Calculated properties

DFT (r2SCAN) run on a-In–Ga–Zn–O with cation ratio In:Ga:Zn = 5:1:3, In atom (bonded to 4 O; 3.60 Å from the defect) at an O vacancy (charge 0; the missing O was bonded to 1 Ga and 2 Zn; nearest metals Ga at 1.6 Å, Zn at 1.7 Å, Zn at 1.7 Å, Zn at 3.0 Å and Zn at 3.2 Å) (remark: such values missed their lab check, which had only other elements; a learned potential made the glass) finished: ¹¹⁵In quadrupole coupling C_Q (eQV_zz/h) = -289 MHz, EFG tensor asymmetry = 0.65
DFT-PBEsol run on hydroxylated m-HfO2(-111) surface (OH coverage: 2.3 nm⁻² terminal, 2.3 nm⁻² bridging), band of the antisymmetric deformation of CH3 bonded to Si (4 modes per cell) at the reacting site after the step O-H* + SiMe2(NMe2)2 → O-SiMe2(NMe2)* + HNMe2, 1.3 nm² supercell (remark: not checked against measurements; the product may have lower forms; rough, from few k-points) finished: in-plane IR intensity per cell (x + y) = 17 km/mol